First-principles data

tetragonal TaVP$_2$O$_{10}$ (space group #99), at 6 GPa; HSE06+BSE; binding energy of the lowest zero-momentum exciton 0.968 eV; E$_{opt}$ (first bright exciton) 2.628 eV
trigonal HgZrF$_6$ (space group #163); HSE06+BSE; binding energy of the lowest zero-momentum exciton 2.052 eV; E$_{opt}$ (first bright exciton) 3.803 eV; RI at 589 nm (incl. excitons) 1.675
monoclinic CsH$_3$Zn$_2$S$_2$O$_{10}$ (space group #12); HSE06+BSE; binding energy of the lowest zero-momentum exciton 1.056 eV; RI at 589 nm (incl. excitons) 1.680
orthorhombic chlorogermane (GeH$_3$Cl) (space group #36), at 2 GPa; HSE06+BSE; binding energy of the lowest zero-momentum exciton 0.901 eV; E$_{opt}$ (first bright exciton) 5.217 eV; RI at 589 nm (incl. excitons) 1.940
monoclinic C$_3$H$_9$ClSi (space group #11); HSE06+BSE; binding energy of the lowest zero-momentum exciton 1.604 eV; E$_{opt}$ (first bright exciton) 5.644 eV; RI at 589 nm (incl. excitons) 1.696
NaBrF2 (space group R-3m), -1.2% biaxial strain in the (0001) plane; HSE06+BSE; binding energy of the lowest zero-momentum exciton 2.573 eV
RbLi2BrCl2 (space group Immm, No. 71), under uniaxial strain of +1.6% in the [010] direction; HSE06+BSE; binding energy of the lowest zero-momentum exciton 0.885 eV; E$_{opt}$ (first bright exciton) 5.180 eV; RI at 589 nm (incl. excitons) 1.826
K2NiF4-type Ba$_2$ZrO$_4$, +2% uniaxial strain along [001]; HSE06+BSE (remark: doubtful: the reference from which the result counts may be unsound); binding energy of the lowest zero-momentum exciton 0.472 eV